Simulation summary

Crystal & Space group & Functional & Result & measured \\
\hline
BaSr6Ca2 & C2/m & r2SCAN meta-GGA & magnetization 0.017 T; spin polarisation P(E$_F$) -12 % & - \\
Rb3YPu2O9 & P3m1 & r2SCAN meta-GGA & magnetization 0.098 T & - \\
Li2FeRh3O8 & R-3m & r2SCAN+U & magnetization 0.54 T; spin polarisation P(E$_F$) -96 % & - \\
monoclinic NiRhPd$_2$ & Cm & r2SCAN meta-GGA & magnetization 0.56 T; spin polarisation P(E$_F$) -50 % & - \\
trigonal YCrMoO$_6$ & P$\bar{3}$1c & r2SCAN+U & magnetization 0.32 T & - \\
Y6Fe2Sb & Immm & r2SCAN meta-GGA & magnetization 0.090 T; spin polarisation P(E$_F$) -11 % & - \\
tetragonal MnSnMoO$_6$ & P4$_2$nm & r2SCAN+U & magnetization 0.58 T & - \\
tetragonal FeNiPdPt & I$\bar{4}$m2 & r2SCAN meta-GGA & magnetization 1.06 T; spin polarisation P(E$_F$) -73 % & - \\
monoclinic NpV$_2$PoO$_8$ & Cm & r2SCAN+U & magnetization 0.34 T & - \\
rhombohedral K$_3$Ce$_3$ZrS$_8$ & R$\bar{3}$m & r2SCAN+rVV10 & magnetization 0.027 T & - \\
monoclinic Na$_2$Mn$_2$VTe$_6$ & C2/m & r2SCAN+rVV10 & magnetization 0.35 T; spin polarisation P(E$_F$) 88 % & - \\
monoclinic K$_2$BaNpSe$_4$ & P2/m & r2SCAN+rVV10 & magnetization 0.13 T & - \\
cubic KReCl$_6$ & F$\bar{4}$3m & r2SCAN+rVV10 & magnetization 0.11 T; spin polarisation P(E$_F$) 100 % & - \\
tetragonal MnFeRhAl & P$\bar{4}$m2 & r2SCAN meta-GGA & magnetization 0.46 T; spin polarisation P(E$_F$) -60 % & - \\
orthorhombic V$_6$MnRu & Amm2 & r2SCAN meta-GGA & magnetization 0.010 T; spin polarisation P(E$_F$) -2 % & - \\
monoclinic Na$_4$CuO$_3$ & Cc & r2SCAN meta-GGA & magnetization 0.10 T & - \\
Ba6P2SBr2 & C2/m & r2SCAN+rVV10 & magnetization 0.025 T; spin polarisation P(E$_F$) -19 % & - \\
VCrMnGa & F-43m & r2SCAN meta-GGA & magnetization 0.68 T; spin polarisation P(E$_F$) -11 % & - \\
orthorhombic Ba$_2$MgCuZn$_2$ & Ibam & r2SCAN meta-GGA & magnetization 0.036 T; spin polarisation P(E$_F$) 0.0 % & - \\
monoclinic Mo$_5$Cr$_{11}$ & Pm & r2SCAN meta-GGA & magnetization 0.006 T; spin polarisation P(E$_F$) 0.0 % & - \\
monoclinic Na$_2$VOF$_4$ & C2/c & r2SCAN+U & magnetization 0.11 T & - \\
orthorhombic Fe$_5$Ni$_3$ & Fmmm & r2SCAN meta-GGA & magnetization 2.06 T; spin polarisation P(E$_F$) -59 % & Fe0.625Ni0.375 (alloy): saturation moment per atom 1.914 μB (2 K, mean moment, mainly fcc) \\
orthorhombic YMnC$_2$ & Cmcm & r2SCAN meta-GGA & magnetization 0.45 T; spin polarisation P(E$_F$) -30 % & - \\
tetragonal Li$_6$CuO$_4$ & P4$_2$/nmc & r2SCAN meta-GGA & magnetization 0.12 T & - \\